DFT results

r²SCAN gives oxygen interstitial close to the amorphous Al₂O₃/amorphous InGaZn₄O₇ interface (2.5 Å from interface 2 in a-InGaZn₄O₇, bonded to 3 In for q = 0 and to 3 In for q = -2) (remark: one site in one model; a metastable level in HSE06; the glass itself may hold the carrier; the defect moves or rebonds away from this site; the same calculation in HSE06 missed its lab check) a transition level above valence band of amorphous InGaZn4O7 (0/-1) of 1.03 eV.

TASK gives substitutional N on an O site near the amorphous HfO₂/amorphous InGaZn₄O₇ interface (at a depth of 0.5 Å in amorphous InGaZn₄O₇ from interface 1) (remark: one site in one model; the glass itself may hold the carrier; its depth differs with its charge; the same calculation in HSE06 missed its lab check) a transition level above valence band of amorphous InGaZn4O7 (+2/+1) of 0.48 eV.